harmonic transition-state theory on optB88-vdW//rev-vdW-DF2 gives the reaction TiCpCl2* → TiCpCl* + Cl* on Si/Ti-terminated Ti5Si3(0001) (remark: the same calculation in rev-vdW-DF2 missed its lab check on barriers; the program warned about an electronic state) a log10 of the backward rate constant in s⁻¹ (300 °C, per site at unit coverages) of 4.9.
r2SCAN ΔSCF on r2SCAN+rVV10 geometries predicts that an O atom (bonded to H and C, and to Hf of the surface; donating an H bond to O) of intact adsorbed iPrOH on bare monoclinic-phase HfO$_2$ (001) substrate (surface concentration Γ = 0.95 nm⁻²) (remark: its lab check passed, but had no case like this; the surface is metastable, as it has a lower form; at best metastable, as a reacted form is lower; a bond of the surface opens) has a core-level O 1s binding energy (from the vacuum level of the adsorbate-free surface, calibrated to one measured line) of 538.86 eV, a core-level O 1s binding-energy shift (relative to the substrate's own line) of 2.81 eV, an initial-state part of the O 1s shift (relative to the substrate's own line) of 1.85 eV and a final-state (screening) part of the O 1s shift (relative to the substrate's own line) of 0.96 eV.
harmonic transition-state theory on r2SCAN+rVV10//rev-vdW-DF2 predicts that the elementary step CH$_3$CH(CH$_3$)OH* ⟶ CH$_3$CH(CH$_2$)OH* + H* on a Ru(0001) surface precovered with hexafluoroacetylacetonate at 1.3 nm⁻² (1.59 nm² cell, hfac: hexafluoroacetylacetonate) (remark: the same calculation in rev-vdW-DF2 missed its lab check on clean surfaces' barriers; any barrier to entering the layer is left out; may be too fast, as any rise to the separated fragments isn't counted) has a log10 of the reaction probability per collision from the gas (300 °C, if the layer doesn't block it) of 0.0.
HSE06 hybrid DFT gives F on O's site next to Hf on La's site in hexagonal La2O3 (P-3m1) (charge -1, spin 1/2, on the O site with 6 La at a mean 2.73 Å, about C1 symmetry, nucleus: Hf with 5 O at 2.04 to 2.13 Å, part of the defect, 4.2 Å from the atom with the most spin) (remark: the cell is far too small for this state) a net spin on the atom (in its Voronoi cell) of 0.000 electrons, a net p spin on the atom (in its PAW sphere) of 0.001 electrons and a net d spin on the atom (in its PAW sphere) of -0.003 electrons.